Computed values

Task: estimate the HSE06 hybrid DFT result for AlSc2Si2 in Immm, orthorhombic.
Answer: atomic volume 17 Å^3/atom

Q: What does r2SCAN meta-GGA give for Sc2Te in I4/mmm, tetragonal ((001) in-plane biaxial strain of +1.5%)?
A: The atomic volume is 23 Å^3/atom.